Ti2AgAl3 (R-3m)
functional: PBEsol
transverse speed of sound in a polycrystal: 4.149 km/s
elastic Debye temperature: 542.9 K

Zr2TaN3 (Immm)
functional: HSE06
energy of formation: -1.54 eV per atom

Hg4MgSeTe4 (R3m)
functional: PET-OMAD-S (machine-learned potential)
elastic constant C44: 8.77 GPa
Poisson's ratio (Hill average): 0.384
longitudinal speed of sound in a polycrystal: 2.802 km/s
transverse speed of sound in a polycrystal: 1.216 km/s
elastic Debye temperature: 127.3 K

BaCa4O5 (C2/m)
functional: r2SCAN
mean distance from Ca to its 6 nearest neighbours: 2.447 Å